DFT results

When the reaction Ge2H6(g) → GeH3* + GeH3* (dissociative adsorption) at the two atoms of one dimer (bare Si and bare Si) on H-passivated Si(001)-2×1, except at the reaction site, with a single Ga atom in the closest non-bonded top-layer site of the same type (no H on Ga, 2.36 nm² cell) is calculated with HSE06-D3(BJ)//r2SCAN+rVV10 (remark: not checked against measurements), the adsorption energy before reaction, E(adsorbed) − E(separated) is -0.85 eV and the reaction energy relative to the separated reactants is -2.91 eV.

We ran hybrid DFT (HSE06) on the Vac_{C}–Vac_{C} center in beta-CSi (3C polytype, charge +1, spin 1/2, about Cs symmetry, nucleus: C with 4 Si at 1.87 to 1.90 Å, 1.87 Å from the atom with the most spin, mean of 2 alike, the lower in isotropic coupling's size of 2 such) and found that its smallest-magnitude principal value of the ¹³C hyperfine tensor is 9.00 MHz, its ¹³C hyperfine principal value A2 (intermediate in magnitude) is 9.40 MHz, its principal ¹³C hyperfine coupling constant of largest magnitude is 15.5 MHz and its core-polarization contribution to the ¹³C isotropic hyperfine coupling constant is -1.78 MHz.

We ran ωB97X-D3(BJ) on the product complex of the gas-phase reaction Zr(N(CH3)2)4 + Si(OH)(NH2)3 → Zr(OSi(NH2)3)(N(CH3)2)3 + HN(CH3)2 (singlet; second reactant: a molecular model of a silanol on nitride; surface modeled: silicon nitride) and found that its H-N bond distance (bond that forms during the reaction) is 1.02 Å and its Mayer bond order of the H–N bond formed in the reaction is 0.94.

We ran r2SCAN on r2SCAN+rVV10 geometries on a surface Mo atom (bonded to 10 Mo, and to Cl and Si of the adsorbate; 0.2 Å above the adsorbate-free surface's top heavy atom; one of 2 alike) beside reacted Si(nPr)Cl3 (split into C3H7Si (on Mo) and 3 × Cl (on Mo)) on pristine Mo(110) (coverage 0.89 per nm²) (remark: other products may be lower) and found that its ground-state q_Bader(Mo) is 0.27 e and its net Bader charge of the core-ionized molybdenum atom, core-hole charge included is -0.18 e.

When gaseous SeO2(OH)2 (name: dihydroxodioxoselenium) is calculated with binary-encounter-Bethe (BEB) theory on Hartree-Fock orbitals with an ωB97M-V threshold (remark: not checked against measurements), the total electron impact ionisation cross-section at 15 eV is 0.234 Å², the total electron impact ionisation cross-section at 20 eV is 1.43 Å², the total electron impact ionisation cross-section at 30 eV is 4.06 Å², the total electron impact ionisation cross-section at 50 eV is 6.86 Å², the total electron impact ionisation cross-section at 70 eV is 7.96 Å² and the total electron impact ionisation cross-section at 100 eV is 8.33 Å².

We ran PBE0-D3(BJ)//ωB97X-D3(BJ) on gaseous ZnCl2(AsH3) (name: (arsine)dichlorozinc) (remark: not checked against measurements; DFT may falsely share the charge between the ion's pieces) and found that its AIE (cation is a loosely bound fragment complex) is 9.35 eV.

When the reaction Hf* + F* + Hacnac(g) → Hf(acnac)* + HF(g) (acnac = 4-iminopent-2-en-2-olate) at a top Hf atom (originally bonded to 6 F) on HfF4(100) facet (1.52 nm² cell) is calculated with RPBE//r2SCAN+rVV10 (remark: not checked against measurements), the reaction energy for uptake of the ligand is 0.03 eV.

We ran HSE06 ΔSCF on r2SCAN geometries on an O atom (of a hydroxyl; neighbours Zn at 2.05 Å (which has 5 O), In at 2.22 Å (6 O), In at 2.25 Å (6 O); H at 0.967 Å; 0.97 Å from the defect) at interstitial H (charge +1; as a hydroxyl; nearest metals Zn at 2.6 Å, In at 2.7 Å, In at 2.8 Å, Ga at 3.2 Å and Ga at 3.2 Å) in low-density amorphous InGaZnO4 (5.53 g/cm³) (remark: a learned potential made the glass; includes a lasting rearrangement of the glass; without the cell's charged background, about 0.2 eV higher per unit of positive charge) and found that its O 1s chemical shift in binding energy, referenced to the average of all O sites in the defect-free film is 1.39 eV.

We ran optB88-vdW//r2SCAN+rVV10 on the reaction Ge-H* + HfCl4 → Ge-Cl* + HfHCl3 on Si0.5Ge0.5(100)-(2×1), with one H on each dimer atom (1.22 nm² cell) (remark: r2SCAN+rVV10 missed its lab check on barriers; one random arrangement of the alloy) and found that its activation barrier from the adsorbed state is 1.09 eV and its ETS relative to the separated reactants is 0.49 eV.

When Ta on Al's site in ScAl7N8 (Cm) (an ordered alloy, on the 2a site with 4 N neighbours at a mean 1.91 Å, with the pure elements as reservoirs) is calculated with rev-vdW-DF2 with HSE06 band edges (remark: not checked against measurements), the defect formation energy at mid-gap is 2.01 eV and the thermodynamically stable charge state at EF = E_VBM + Eg/2 is 2 e.

We ran binary-encounter-Bethe (BEB) theory on Hartree-Fock orbitals with an ωB97M-V threshold on gaseous InCl3(NHMe2) (name: trichloro(dimethylamine)indium) (remark: not checked against measurements) and found that its ⟨σ_ion v⟩ for Maxwellian electrons at kT_e = 2 eV is 3.6e-16 m³/s, its ⟨σ_ion v⟩ for Maxwellian electrons at kT_e = 3 eV is 3.4e-15 m³/s, its ⟨σ_ion v⟩ for Maxwellian electrons at kT_e = 5 eV is 2.5e-14 m³/s and its ⟨σ_ion v⟩ for Maxwellian electrons at kT_e = 10 eV is 1.4e-13 m³/s.

When the gas-phase reaction PH2(NEtMe) → PH2 + NEtMe is calculated with ωB97M(2)//PBE0-D3(BJ) (remark: not checked against measurements), the bond dissociation enthalpy (BDE) at 298 K is 282.2 kJ mol⁻¹.